HSE06 predicts that K4Ca(CN2)3 (space group Im-3m) has a calculated band gap of 4.9 eV.
r2SCAN gives Pr2Co2Si2Cl (space group P-4m2) a mean surface energy of the equilibrium shape of 0.86 J/m², a share of the equilibrium shape on its main form of face of 47 %, a flatness of the equilibrium shape of 2.4, an elongation of the equilibrium shape of 1, a sphericity of the equilibrium shape of 0.82 and a formation energy of a 5 nm particle of -0.888 eV per atom.
r2SCAN gives ZrNiGa (space group P-62m) a formation energy of -0.7 eV per atom.
the study of adsorption in HSE06+D4 (starting from r2SCAN's structures) predicts that a (01-12)-oriented Pb2ZnTeO6 surface (space group R-3) has an adsorption energy of H by HSE06+D4 of -0.02 eV.
PBE predicts that a (100)-oriented ReOs surface (space group Pmma) has a work function of 5.0 eV.
r2SCAN gives Li2(OH)I (space group Pnma) a magnetic moment of 0.0 μB per atom.
VASP (HSE06 on PBE+U geometries) predicts that Ca in 10 nm of Ga18In18N36 has a level above the valence edge of 0.5262 eV, a barrier to electron capture of 0.221 eV and a log10 of the SRH lifetime of -6.94 s.
r2SCAN gives GdPdTl (space group P-62m) a density of 11.45 g/cm³, an energy above competing phases of -38 meV/atom, a cohesive energy of 4.09 eV/atom and a states at Fermi level of 0.55 per eV per atom.
PBEsol gives GaInP2 on GaInAs2 (ε = +0%) with cation-first stacking a size of the barrier's strain of 3.81 %.
PBEsol predicts that Ba3SiO5 (space group I4/mcm) has a formation energy of -3.0 eV per atom.
r2SCAN gives Ni7AlSb2 (space group C2/m) a formation energy of -0.2 eV per atom.
PBEsol predicts that Pt on GaP(110) has a work of separation of 5.28 J/m² and a pinning slope S of 0.083.
r2SCAN gives the (110) surface of Heusler Ni2TiGa (space group Fm-3m) (no spin) a surface energy of 1.9 J/m².
VASP (PBE+U) predicts that a layer of Ga21In15N36 10 nm thick containing cadmium impurities has a log10 of the SRH lifetime of -4.39 s.
r2SCAN gives TiNbPt6 (space group P4/mmm) (ISPIN = 1) a formation energy of -0.8 eV per atom.
r2SCAN+rVV10 gives a (0001)-oriented Hf2Se surface (space group P63/mmc) a surface energy of 1.5 J/m².
HSE06 momentum matrix elements and transition energies predicts that C incorporated into GaN has a radiative electron capture coefficient of 0.627 10⁻¹³ cm³/s.
r2SCAN+rVV10 predicts that Tl2SnCl4F2 (space group C2/m) has a magnetic moment of 0.0 μB per atom.
VASP (PBEsol with hybrid band edges) predicts that CuI with 30% CuBr, doped with 10^15 cm⁻³ Li, grown at 200 °C with anion share 0.8 has a log10 of the holes per cm³ of 18.26, an acceptor level of 0.176 eV and a log10 of the compensating charge per cm³ of 17.08.
r2SCAN gives a (221)-oriented SrPd3 surface (space group Pm-3m) a work function of 3.2 eV.
r2SCAN predicts that B1 LiF has a density of 2.71 g/cm³ and a cohesive energy of 4.39 eV/atom. Measurements on LiF (Fm-3m) find a density of 2.6 g/cm³ (single crystal, 293 K) and a cohesive energy of 852 kJ/mol (atomization energy of the solid, per formula unit).
r2SCAN predicts that a (001)-oriented CsNaPd4As4 surface (space group P4/mmm) has a work function of 1.1 eV.
VASP (PBEsol) gives Si, doped with 10^20.63 cm⁻³ B and 10^20.3 cm⁻³ As, grown at 900 °C a log10 of the holes per cm³ of 20.36, an acceptor level of 0.0263 eV, a log10 of the solubility per cm³ of 19.84 and a supersaturation of 0.284 eV.
Our DFT code (r2SCAN) gives GaAs doped to 10^19.3 cm⁻³ with zinc, grown at 600 °C in 10^−1 bar of hydrogen with the anion chemical potential a fraction 0.8 of the way from the anion-poor to the anion-rich limit, and subsequently annealed at 400 °C (remark: in holes, at the solubility limit) a log10 of the doping limit per cm³ of 20.31.